DFT results

Formula & Symmetry & Case & Method & Remark & Result \\
\hline
C-type Sc2O3 & - & zirconium–vacancy defect pair (Zr_Sc–Va_O), charge -1, on the Sc site with 6 O at 2.08 to 2.16 Å, atom: Zr with 5 O at 2.08 to 2.29 Å, part of the defect & PBEsol ΔSCF on r2SCAN geometries & such values missed their lab check, which had only other elements & Zr 3d core-level binding energy shift relative to substitutional Zr on the Sc site in charge state +1 -2.15 eV \\
clean W(110) & - & band of the C-O stretch of O bonded to C and two W (the lower in wavenumber of 2 such; one mode per cell) at the reacting site after the step Mo(CO)6 → Mo(CO)5* + CO*, cell covering 1.1 square nanometres & r2SCAN+rVV10 & the product may have lower forms & avg. bond length (stretching bonds) 1.393 angstrom; bond-parallel Cartesian force constant k∥ between the two bonded atoms 20.5 eV/Å²; assigned motion's contribution to the vibrational band 79 % \\
OH/NH-terminated β-Si3N4(0001) with 6.0 OH nm⁻² and 6.0 NH nm⁻² & - & C atom (in C11H24N3Zr; bonded to 3 H and N; one of 6 alike) of reacted ZrCp(NMe2)3 (turned into C11H24N3Zr (with H from the slab, on O)), adsorbed at an areal density of 0.67/nm² & PBEsol ΔSCF on r2SCAN+rVV10 geometries & not checked against measurements; the surface is metastable, as it has a lower form; other products may be lower & C 1s binding energy shift with respect to C bound to 3 H and one N in gas-phase CpZr(NMe2)3 -0.19 eV \\
reaction Rh(acac)(cod)* → Rh(cod)* + acac* on Rh(111) precovered with 7.6 O per nm² & - & 1.57 nm² cell, acac: acetylacetonate, cod: 1,5-cyclooctadiene & optB88-vdW//rev-vdW-DF2 & the same calculation in rev-vdW-DF2 missed its lab check on clean surfaces' barriers; the layer has a lower arrangement that the search missed; the layer rearranges into a higher form than its reference, and a lower one may exist; the search may have missed a lower arrangement of the layer & ETS relative to the gas-phase reactant -0.90 eV \\
α-cristobalite SiO2(101) with 4.9 single silanols per nm², after adding 2.5 HF per nm² & - & one impact of a neutral 25 eV Ar atom, incident along the normal, aimed at a point 0.1 Å from the highest Si atom, on a line that passes 0.65 Å from F 0.4 Å above the top and 0.10 Å from Si 1.1 Å below the top, slab at 0 K & r2SCAN molecular dynamics & not checked against measurements; a longer run might end differently; one trajectory, not a mean & post-relaxation number of broken bonds between the remaining slab atoms 5; number of bonds formed in the slab between the remaining atoms after relaxation 6 \\
Si2Cl6 adsorbed on Si-terminated C54-TiSi2(111) precovered with 3.3 (Cp) per nm² & - & 1.82 nm² of surface per periodic cell & RPBE//rev-vdW-DF2 & the same calculation in rev-vdW-DF2 missed its lab check on clean surfaces; the clean surface's cell may differ in width & adsorption energy difference from the bare surface (positive if weaker) 0.05 eV \\
adsorbate-free GaN(10-10) & - & reaction C3H8(g) → CH(CH3)2* + H* (dissociative adsorption; CH(CH3)2 goes to the Ga atom and H to the N atom) at two top atoms that face each other across a trough (bare Ga and bare N), cell cross-section 1.32 nm² parallel to the surface & r2SCAN+rVV10 & - & Bader charge of the reacting Ga atom at the transition state 1.62 e; Bader charge of the reacting N atom at the transition state -1.56 e; Bader charge of the reacting C atom at the transition state -0.39 e; Bader charge of the reacting H atom at the transition state 0.37 e \\
Si monovacancy in the vicinity of the Si0.5Ge0.5(001)/SiO2 interface with Si0.5Ge0.5 biaxially strained to the Si lattice parameter & - & 0.9 Å into the Si0.5Ge0.5 from interface 1, at a site bonded to 1 Ge + 2 O + 1 Si & HSE06 & one site in one model; the defect moves or rebonds away from this site & total spin moment in charge state 0 0.00 Bohr magnetons; minimum cross-vacancy O-Si distance, q = 0 1.62 angstrom \\
a-Ga-Zn-O (cation ratio Ga:Zn = 1:2) & - & O atom (bonded to 3 Ga; 2.95 Å from the defect) at interstitial H (charge -1; as H on metal; nearest metals Zn at 1.6 Å, Zn at 1.8 Å, Ga at 3.2 Å, Ga at 3.4 Å and Zn at 3.5 Å) & r2SCAN & not checked against measurements; a learned potential made the glass; usually not the lowest form at this charge; includes a lasting rearrangement of the glass; without the cell's charged background, about 0.2 eV higher per unit of positive charge; with the core hole its sign may differ & initial-state oxygen 1s core-electron binding energy minus its mean value in the film without defects 0.27 eV; O 1s BE shift (initial state only, same atom, defective minus pristine) -0.14 eV \\
monoclinic ZrO2 & - & niobium–vacancy defect pair (Nb_Zr–Va_O), charge -1, spin 1, on the O site with 4 Zr at a mean 2.21 Å, about C1 symmetry, nucleus: Zr with 6 O at 2.08 to 2.20 Å, 3.31 Å from the atom with the most spin & DD-PBE0 on HSE06 geometries & not checked against measurements & ⁹¹Zr nuclear quadrupole coupling constant (NQCC) -38.1 MHz \\
reaction WO2Cl2* + Si* → WO2Cl* + SiCl* on Si-terminated tetragonal WSi2(112) precovered with 12.9 O per nm² & - & 1.24 nm² of surface per periodic cell & harmonic transition-state theory on rev-vdW-DF2 & this method missed its lab check on clean surfaces' barriers; the surface itself rearranges; an adsorbed state may be short-lived; it may split as it lands; the layer rearranges into a higher form than its reference, and a lower one may exist; the barrier may be far too high, as the path may not begin at the reactant's lowest pose; may include a further rebuilding of the surface; only an estimate, as no saddle converged & log10 of the forward reaction rate per site in s⁻¹ at unit coverages and 200 °C -26.5; log10 of the forward reaction rate per site in s⁻¹ at unit coverages and 300 °C -19.9; log10 of the forward reaction rate per site in s⁻¹ at unit coverages and 400 °C -15.3 \\
amorphous indium gallium zinc oxide with an atomic ratio of In:Ga:Zn = 2:3:1 & - & O atom (bonded to 1 In and 2 Ga; to 2 In and 2 Ga without the defect; 3.83 Å from the defect) at interstitial H (charge +1; as a hydroxyl; nearest metals Zn at 2.5 Å, Ga at 2.6 Å, In at 2.6 Å, In at 2.7 Å and In at 2.7 Å) & r2SCAN & not checked against measurements; a learned potential made the glass; without the cell's charged background, about 0.2 eV higher per unit of positive charge; with the core hole its sign may differ & initial-state oxygen 1s core-electron binding energy minus its mean value in the film without defects 0.54 eV; O 1s BE shift (initial state only, same atom, defective minus pristine) -0.05 eV \\
silicon (100) surface in the 2×1 reconstruction with one chlorine atom at each end of every dimer & - & etch step (*Si)2(*SiCl)SiCl + ClF3(g) → (*Si)2SiClF + *SiCl(ClF2) (ClF3 breaking the Si-Si dimer bond), computational cell spanning 1.18 nm² in the surface plane & RPBE//r2SCAN+rVV10 & not checked against measurements & adsorption energy ΔE_ads of the unreacted species (more negative = more strongly bound) 0.54 eV; energy of reaction (infinitely separated reactants to product) -0.15 eV; reaction energy ΔE at the best site identified (product minus isolated reactants) -2.00 eV \\
the first transition state in the aqueous cleavage of the Si-B bond of SiF3-BH3⁻ (a cluster model of boron-doped silicon) by OH⁻ & - & 3 further explicit waters, etchant at 1 mol/L, associative path; at this point: Si-O forms & ωB97M-V/SMD//B3LYP-D4 & continuum solvation is poor at so high a charge & WBI(Si–B_leaving) 0.99; intrinsic atomic orbital partial charge on the central silicon atom 1.73 e; net atomic charge of the leaving B from IAO population analysis -0.82 e; Wiberg bond order (WBO) of the forming silicon–oxygen bond 0.12 \\
(110) silicon with HfO2 over an interlayer of SiO2 & - & Hf atom (bonded to 6 O at 2.00 to 2.33 Å; 2.1 Å from the defect's centre; 1.1 Å into the amorphous HfO2 from the SiO2/HfO2 interface nearest the channel's upper face) at an O vacancy (charge +2; 0.9 Å into the amorphous HfO2 from the SiO2/HfO2 interface nearest the channel's upper face) in a stack & HSE06 & one small model of the interface; includes a wider rearrangement of the stack & ground-state intrinsic atomic orbital charge q_IAO of Hf 1.60 e \\
bare Au(111) & - & ordered monolayer of the phosphonic acid C2H7O3P (R-PO(OH)2 → RPO3H* + ½ H2, R = ethyl), 3.92 molecules per nm², 2 per cell & r2SCAN+rVV10 on rev-vdW-DF2 geometries & this kind of calculation missed its lab check; such changes were mostly too negative; without the herringbone reconstruction & work function shift relative to the uncoated surface -0.61 eV \\
Pd at the Mo(110)/bcc Ta(110) coincidence interface & - & solute coverage 1 atom per 0.63 nm², 9:8 coincidence cell, 19.5° rotation, Ta strained 1.1% and 1.1% & PBEsol & the same calculation in r2SCAN missed its lab check; an idealized interface, with no sites tried inside the Ta; an atom of the conductor has entered the other material & Rice-Wang ΔW_sep per solute, solute retained on the cleaved Ta surface (< 0 embrittling) -1.83 eV \\
non-crystalline Ta2O5 & - & reaction Ta-O + CH3OH → Ta-OCH3 + H-O of one molecule with one Ta-O bond, scission of a representative 2.11 Å bond, with 6 O around the attacked tantalum and 3 Ta around the leaving oxygen, whose other bonds lie 104° and 127° from it & rev-vdW-DF2 on r2SCAN+rVV10 geometries & the same calculation in r2SCAN+rVV10 missed its lab check on reaction energies; a learned potential made the glass; other bonds change too; the search is unsure in glasses with a metal; the attacked bond doesn't fully break; includes a lasting rearrangement of the glass & ΔrE relative to the infinitely separated molecule and glass, negative if exoergic 1.70 eV \\
the reaction IrF2* → IrF* + F* on Ir(100) & - & - & r2SCAN+rVV10//rev-vdW-DF2 & this method puts whole depositions too far uphill & energy change of the surface reaction, each species adsorbed on its own -0.83 eV \\
monoclinic HfO2 & P21/c & Sc on Hf's site next to interstitial Cu, charge -2 & r2SCAN & - & Bader charge of one O atom 3.1 Å from the defect center -1.35 e; mean Bader charge on the 2 O atoms in the lower-valued of 2 groups at 3.2 Å from the defect centre -1.33 e; O QTAIM charge (single atom, 3.2 Å from the defect centre, higher-valued of 2 site types there) -1.30 e; Bader charge of one Hf atom 3.3 Å from the defect center 2.61 e; Bader charge of one Hf atom 3.6 Å from the defect center 2.46 e; Bader charge of one O atom 3.6 Å from the defect center -1.35 e \\
wurtzite AlN & - & silicon–vacancy defect pair (Si_Al–Va_N), charge -1, spin 1/2, about Cs symmetry, nucleus: Si with 3 N at 1.83 to 1.87 Å, part of the defect, 2.78 Å from the atom with the most spin & PBEsol on HSE06 geometries & the isotropic part lacks core polarization & isotropic ²⁹Si hyperfine parameter A_iso 22.6 MHz; anisotropic ²⁹Si hyperfine constant b (A∥ = a + 2b) -3.80 MHz \\
aqueous cleavage of the Si-Ge bond of Si(OH)-Ge at a corner of a ten-atom cage cut from silicon and capped with H, as on a (111) face, with Si elsewhere (a cluster model of SiGe) by F⁻ & - & associative attack at 1 molar etchant, with 3 more water molecules included explicitly & ωB97M-V/SMD//B3LYP-D4 & this method missed its lab check; no saddle was found, so a constrained structure stands in for it & ΔE_elec of the Si–Ge bond-breaking transition state TS2 vs. separated reactants -35.7 kJ/mol \\
Cu substituting for Ni at the Σ5 (210)[001] symmetric tilt grain boundary in CsCl-type NiAl & - & 1.36 solute atoms per nm² & r2SCAN + Landauer transport & this method missed its lab check on pure metals' clean boundaries; may not be converged & segregation-induced change in GB specific resistance 0.027 fΩ m²; resistance-area product 0.844 fΩ m²; mean electron reflectance 46.2 %; Landauer conductance per unit area 0.5475 ×10¹⁵ S/m² \\
bare Al(111) & - & C atom (in CH3; bonded to 3 H, and to Al of the surface; one of 2 alike) of the adsorbed product of the step AlMe2* → AlMe* + Me* (earlier: AlMe3 monomer dissociates at its bond to Me), coverage 0.91 per nm² & PBEsol ΔSCF on r2SCAN+rVV10 geometries & not checked against measurements; the product may have lower forms & vacuum-referenced C 1s BE shift (adsorbate-free substrate's work function added) from the vapor-phase AlMe3 value for C with bonds to 3 H and Al -2.21 eV \\
reactant complex of the gas-phase addition Nb((CH3)3CN)(N(CH3)2)3 + SiH2Cl2 → Nb(SiH2ClNC(CH3)3)(N(CH3)2)3Cl & - & singlet state & ωB97X-D3(BJ) & - & distance between the Si and Cl atoms whose bond is broken in the reaction 2.17 angstrom; Mayer bond order for the silicon–chlorine bond that undergoes cleavage in the reaction 0.81; separation of the niobium and chlorine atoms between which the reaction forms a bond 2.69 angstrom; Mayer bond order for the niobium–chlorine bond established in the course of the reaction 0.44; separation of the silicon and nitrogen atoms between which the reaction forms a bond 3.60 angstrom; Mayer bond order for the silicon–nitrogen bond established in the course of the reaction 0.00 \\
a-Ga-Zn-O (cation ratio Ga:Zn = 5:1) & - & Ga atom (bonded to 4 O; 2.48 Å from the defect) at an O vacancy (charge +2; the missing O was bonded to 3 Ga and 1 Zn; nearest metals Zn at 2.3 Å, Ga at 2.4 Å, Ga at 2.5 Å, Ga at 2.6 Å and Ga at 3.2 Å) & LAK on r2SCAN geometries & such values missed their lab check; a learned potential made the glass; includes a lasting rearrangement of the glass & NQCC C_Q for Ga-71 -17.1 MHz \\
MgCl2(10-14) surface & - & reaction Mg(dmpe)* + 2 Cl* → Mg vacancy + MgCl2(dmpe)(g) (dmpe = 1,2-bis(dimethylphosphino)ethane) at a top Mg atom (originally bonded to 5 Cl), simulation cell with a 1.56 nm² cross-section parallel to the surface & HSE06-D3(BJ)//r2SCAN+rVV10 & not checked against measurements & etch product desorption energy 3.58 eV \\
amorphous indium gallium zinc oxide with an atomic ratio of In:Ga:Zn = 1:1:2 & - & Zn atom (neighbours O at 1.90, 1.94 and 2.05 Å; H at 1.68 Å; nearest metal Zn at 2.74 Å; 1.68 Å from the defect) at an O vacancy holding two H (charge +2; as one H on metal and a hydroxyl; the missing O was bonded to 1 In, 1 Ga and 2 Zn; nearest metals Zn at 2.0 Å, Zn at 2.0 Å, In at 2.2 Å, Ga at 2.4 Å and Zn at 3.4 Å) & HSE06 ΔSCF on r2SCAN geometries & not checked against measurements; a learned potential made the glass; without the cell's charged background, about 0.2 eV higher per unit of positive charge & Zn 2p XPS binding energy shift vs. the mean over Zn atoms in the defect-free film 0.49 eV \\
Si–O bond scission in Si(CH3)2(OH)-OH, a molecular model of low-k organosilicate glass, via acidic hydrolysis with H3O⁺ in water & - & associative attack at 1 molar etchant, with 3 more water molecules included explicitly & PBE0-D3(BJ)/SMD//B3LYP-D4 & this method missed its lab check; probably too high, as the hydronium must stay beside the bond & free energy of activation ΔG_act (25 °C, max. rise from reactants or any prior minimum) 78.4 kJ/mol; decadic logarithm of the Eyring–Polanyi rate per bond in s⁻¹ at 25 °C with etchant at 1 mol dm⁻³ -0.9 \\
sphalerite (ZnS) & - & gold incorporated on the zinc sublattice (Au_Zn) & HSE06 & - & highest stable charge state 1 e; lowest stable defect charge state -1 e \\
orthorhombic HfSi2 & Cmcm & unsupported nanowire of diameter 0.47 nm with its axis along [100], made, 4 atoms per unit cell, composition HfSi3 & PBEsol on rescaled r2SCAN geometries & - & Fermi-level DOS per atom 0.471 states/(eV atom) \\
4H-SiC & P63mc & carbon–chlorine defect pair (C_Si–Cl_C), most stable geometry for each charge state & HSE06 & its two charges lie on unlike sites or axes; not checked against measurements & charge-state transition level (2+/+) referenced to the VBM 1.96 eV; pressure coefficient of the energy separation from the VBM up to the (+2/+1) level -4 meV/GPa; pressure coefficient of the depth of the (+2/+1) charge transition level below the conduction band edge 6 meV/GPa \\